Calculated properties

compound; symmetry; system; functional; remark; result; experimental value
thorium nickel silicide ThNiSi; I4₁md, #109; -; r2SCAN+rVV10; -; density of states within about 0.2 eV of the Fermi level 0.774 states/eV per atom; -
Ga₂GeO₅; Pnnm, #58; -; HSE06; -; "calculated widest gap near the Fermi level 4.500 eV; calculated gap between filled and empty levels 4.500 eV"; -
Mo-Al compound MoAl₅; P6₃22, #182; Al-site Li (Li_Al) (site 2 of 3), x_Li = 10%; AM05; -; density of states within about 0.4 eV of the Fermi level 0.508 states/eV per atom; -
TlPbBr3; Cmcm; S substituting for Br (2-fold site), 1 in 18; BLYP; doubtful: it includes the strain energy of another functional's geometry; substitution energy 2.36 eV; -
hafnium niobium nickel silicide HfNbNiSi₂; C2/m, #12; neutral Hf self-interstitial (Hfᵢ), 30-atom supercell, elemental reference states; PBEsol; -; formation energy 4.85 eV; -
chalcopyrite CuGaTe2; I-42d; Pb substituting for Cu, 1 in 8; HSE06; -; "calculated widest gap near the Fermi level 0.530 eV; calculated gap between filled and empty levels 0.000 eV"; undoped CuGaTe2 (chalcopyrite, I-42d): band gap 1.23 eV
Li₂BaSiTe₄; I4̄2m, #121; (100) surface plane, 3.7 Å slab; SOGGA; -; ionization potential 5.21 eV; -
Yb-Hg compound YbHg; Pm3̄m, #221; (110) surface plane, 15.6 Å slab; PBEsol; -; work function 3.37 eV; -
Mg-La-Cu-Al compound MgLaCu₂Al; I4̄m2, #119; La-site Ba (Ba_La), 1 out of 5; HISS; -; density of states within about 0.4 eV of the Fermi level 0.585 states/eV per atom; -
SrMoO4; P21/c; (001) surface, 3.5 Å film; HSE06; -; calculated band gap 5.98 eV; -
W₂Cr₂CN₃; P6̄m2, #187; W-site Mo (Mo_W), x_Mo = 25%; r2SCAN; -; "lattice constant a 2.790 Å; lattice constant c 10.90 Å; mean distance from the doped site to its 6 nearest neighbours 2.169 Å; change in volume per atom -0.284 %"; -
ordered LaPd₂Zn₀.₅Hg₁.₅; C222, #21; -; BEEF-vdW; -; "density of states within about 0.4 eV of the Fermi level 0.565 states/eV per atom; energy of mixing from LaPd2Zn2 and LaPd2Hg2 in the I4/mmm structure 2.207 meV/atom"; -
ordered Sn₀.₂₅Ge₀.₇₅Se₂; C2, #5; Se-site P (P_Se) (site 4 of 4), 1 out of 24; CAM-B3LYP; -; "calculated gap between filled and empty levels 4.197 eV; net spin moment of the cell 1 μB; largest spin moment on one atom 0.385 μB"; -
Zr-Rh-Cu-Al compound Zr₃RhCu₂Al₃; P31m, #157; neutral B interstitial (Bᵢ), 27-atom supercell, elemental reference states; r2SCAN; -; formation energy 0.65 eV; -
GaGeO₃; P3̄1m, #162; Ga-site Al (Al_Ga), 1 out of 6; PET-MAD-S 1.6 (machine-learned potential); -; substitution energy -3.16 eV; -
ZnSiO₃; R3m, #160; -; MACE-MPA-0+D3(BJ) (machine-learned potential); -; "shear modulus (Hill average) 63.40 GPa; Young's modulus (Hill average) 171.4 GPa; elastic constant C11 247.2 GPa; elastic constant C12 182.6 GPa; elastic constant C13 117.4 GPa; elastic constant C33 415.6 GPa"; -
α-P₃N₅; C2/c, #15; -; r2SCANh; -; "calculated widest gap near the Fermi level 4.932 eV; calculated gap between filled and empty levels 4.932 eV"; P3N5 (amorphous): optical gap 5.1 eV (film, approximate value)
Ga₇P₂As₂Sb₃; P1, #1; Ga-site Al (Al_Ga) (next to 4 Sb), 1 out of 14; HSE06; -; "calculated widest gap near the Fermi level 0.696 eV; calculated gap between filled and empty levels 0.696 eV"; -
BaGaSbF; P4/nmm; (101) surface, 8.3 Å film; optB88-vdW; -; ionization potential 4.05 eV; -
Au-Zn-Ga compound Au₆Zn₈Ga; R3̄, #148; (0001) surface plane, 10.7 Å slab; HSE06; -; work function 4.25 eV; -
Ge₂Si; C222₁, #20; Ge-site Al (Al_Ge) (site 2 of 3), 1 out of 32; HSE06; doubtful: it includes the strain energy of another functional's geometry; substitution energy 0.75 eV; -
indium bismuth selenide InBiSe₂; R3̄m, #166; (101̄0) surface plane, 6.1 Å slab; PBEsol; -; "mean distance to the nearest neighbour 2.760 Å; distance between the film's outermost nuclei 6.283 Å; shortest distance between two atoms 2.614 Å"; -
GaAl₂N₂As; P1, #1; neutral Al vacancy (V_Al) (next to 1 N), 24-atom simulation cell; HSE12s+SOC; -; density of states within about 0.4 eV of the Fermi level 0.116 states/eV per atom; -
Ti3CrPt12; P4/mmm; neutral Ti vacancy (site 1 of 2), 32-atom cell; r2SCAN+rVV10; -; "density of states within about 0.4 eV of the Fermi level 0.692 states/eV per atom; spin polarisation near the Fermi level 23.40 %; net spin moment of the cell 6.607 μB; largest spin moment on one atom 3.451 μB"; -